Computed values

HSE06 predicts that W on Hf's site next to interstitial O in monoclinic HfO2 in P21/c (in its lowest form at each charge) (remark: the supercell may bias an open shell's anisotropy; not checked against measurements) has an ε(0/-1) − E<sub>VBM</sub> at ΔV/V = -1.5% (hydrostatic) of 3.336 eV, an ε(0/-1) − E<sub>VBM</sub> at ΔV/V = +1.5% (hydrostatic) of 3.314 eV, a thermodynamic transition level ε(0/-1) relative to the valence band maximum under -2% biaxial strain in the (001) plane of 3.408 eV, a thermodynamic transition level ε(0/-1) relative to the valence band maximum under +2% biaxial strain in the (001) plane of 3.320 eV, a (0/-1) charge transition level above the VBM at -1% strain under uniaxial stress along [100] of 3.346 eV and a (0/-1) charge transition level above the VBM at +1% strain under uniaxial stress along [100] of 3.277 eV.